Calculated properties

| Crystal | Symmetry | System | Method | Result |
|---|---|---|---|---|
| hexagonal Li$_2$O$_2$(10$\bar{1}$1) surface | P6$_3$/mmc | top layer a half layer of Li, then Li and O | DFT-r2SCAN | occupied surface-state level above the bulk VBM 0.18 eV; direction-averaged surface stress (tensile positive) 0.0 N/m |
| Al$_2$B$_3$O$_8$H(011) surface | Pnma | top layer Al, then H | DFT-r2SCAN | occupied surface-state level above the bulk VBM 1.19 eV; direction-averaged surface stress (tensile positive) 1.7 N/m |
| SrV(PO4)2 | C2/m | (101) surface, ending in 2 O over 2 O and P | r2SCAN+U | occupied surface-state level above the bulk VBM 0.14 eV; direction-averaged surface stress (tensile positive) 2.5 N/m |
| CrAlF$_6$(0001) surface | R$\bar{3}$ | top layer a half layer of Cr, then 3 F | r2SCAN+U | occupied surface-state level above the bulk VBM 0.99 eV; lowest empty surface level below the bottom of the conduction band 0.24 eV; direction-averaged surface stress (tensile positive) 1.0 N/m |
| GaBiY$_2$S$_6$(20$\bar{1}$) surface | P2$_1$/m | top layer S, then Bi | r2SCAN+rVV10 | occupied surface-state level above the bulk VBM 0.39 eV; lowest empty surface level below the bottom of the conduction band 0.28 eV; direction-averaged surface stress (tensile positive) 0.5 N/m |
| Zn$_4$B$_6$O$_{12}$Se(100) surface | I$\bar{4}$3m | top layer a half layer of B, then 2 Zn | DFT-r2SCAN | occupied surface-state level above the bulk VBM 1.46 eV; lowest empty surface level below the bottom of the conduction band 0.12 eV; direction-averaged surface stress (tensile positive) -1.4 N/m |
| Ga$_3$InSb$_4$(210) surface | P$\bar{4}$3m | top layer a half layer of InGa, then Sb | r2SCAN+rVV10 | occupied surface-state level above the bulk VBM 0.22 eV; direction-averaged surface stress (tensile positive) 0.9 N/m |
| CaSiN$_2$(001) surface | Pbca | top layer N, then CaSi, N, N, CaSi, N, N and CaSi | DFT-r2SCAN | occupied surface-state level above the bulk VBM 0.22 eV; lowest empty surface level below the bottom of the conduction band 0.60 eV; direction-averaged surface stress (tensile positive) 0.9 N/m |
| VTaO$_5$(011) surface | Pnma | top layer O, then a half layer of O and V | DFT-r2SCAN | occupied surface-state level above the bulk VBM 0.85 eV; direction-averaged surface stress (tensile positive) 0.9 N/m |
| AlSbO4 | I41md | (100) surface, ending in O over AlSbO2 | DFT-r2SCAN | occupied surface-state level above the bulk VBM 0.36 eV; lowest empty surface level below the bottom of the conduction band 0.38 eV; direction-averaged surface stress (tensile positive) 1.0 N/m |
| MnCa$_2$O$_4$(100) surface | I4/mmm | top layer MnCa2O4, then MnCa2O4 | r2SCAN+U | occupied surface-state level above the bulk VBM 0.55 eV; direction-averaged surface stress (tensile positive) 1.5 N/m |
| Sc$_2$Ba$_2$O$_5$(110) surface | C2/c | top layer a half layer of O, then O and Ba | DFT-r2SCAN | occupied surface-state level above the bulk VBM 0.33 eV; lowest empty surface level below the bottom of the conduction band 0.31 eV; direction-averaged surface stress (tensile positive) 0.6 N/m |
| BaN$_6$(101) surface | P2$_1$/m | top layer 2 N, then N | DFT-r2SCAN | occupied surface-state level above the bulk VBM 0.43 eV; direction-averaged surface stress (tensile positive) 0.0 N/m |
| gamma-TeO2 | P212121 | (011) surface, ending in Te over 2 O | DFT-r2SCAN | occupied surface-state level above the bulk VBM 0.12 eV; direction-averaged surface stress (tensile positive) 0.8 N/m |
| bixbyite In$_2$O$_3$(201) surface | - | top layer a half layer of O, then O (out of InO$_2$), In, InO (out of InO$_2$), a half layer of O and O | DFT-r2SCAN | occupied surface-state level above the bulk VBM 0.44 eV; direction-averaged surface stress (tensile positive) -0.1 N/m |
| ZnMgO$_2$(110) surface | I$\bar{4}$2d | top layer ZnMgO2, then ZnMgO2 | DFT-r2SCAN | occupied surface-state level above the bulk VBM 0.22 eV; direction-averaged surface stress (tensile positive) -0.7 N/m |
| rhombohedral YOF(10$\bar{1}$1) surface | - | top layer F, then Y | DFT-r2SCAN | occupied surface-state level above the bulk VBM 0.21 eV; direction-averaged surface stress (tensile positive) 1.4 N/m |
| 4H-SiC(11$\bar{2}$0) surface | - | top layer SiC, then SiC | DFT-r2SCAN | occupied surface-state level above the bulk VBM 0.36 eV; lowest empty surface level below the bottom of the conduction band 0.98 eV; direction-averaged surface stress (tensile positive) -1.3 N/m |
| vlodavetsite (Ca$_2$Al(SO$_4$)$_2$ClF$_2$·4H$_2$O) | - | (100) surface plane, top layer 2 H (out of O$_2$H$_2$), then O, 2 O (out of O$_2$H$_2$) and 2 H | DFT-r2SCAN | occupied surface-state level above the bulk VBM 0.31 eV; direction-averaged surface stress (tensile positive) 0.6 N/m |
| V$_3$UO$_{10}$(100) surface | P$\bar{1}$ | top layer 2 O, then O | r2SCAN+U | occupied surface-state level above the bulk VBM 0.26 eV; direction-averaged surface stress (tensile positive) 2.7 N/m |
| Bi$_3$AsSe$_3$(001) surface | P2$_1$/m | top layer Se, then BiAs | r2SCAN+rVV10 | occupied surface-state level above the bulk VBM 0.17 eV; direction-averaged surface stress (tensile positive) -0.1 N/m |
| Ba2Cu(BO3)2 | No. 12 | (31-1) slab, top layer O, then B | DFT-r2SCAN | occupied surface-state level above the bulk VBM 0.69 eV; direction-averaged surface stress (tensile positive) -0.1 N/m |
| PtCaF$_6$(11$\bar{2}$0) surface | P$\bar{3}$1c | top layer F, then 2 F | DFT-r2SCAN | occupied surface-state level above the bulk VBM 0.26 eV; lowest empty surface level below the bottom of the conduction band 0.11 eV; direction-averaged surface stress (tensile positive) -0.3 N/m |
| MnHP2O7 | P21/c | (001) surface, ending in Mn over HO4 | r2SCAN+U | occupied surface-state level above the bulk VBM 0.52 eV; direction-averaged surface stress (tensile positive) -0.9 N/m |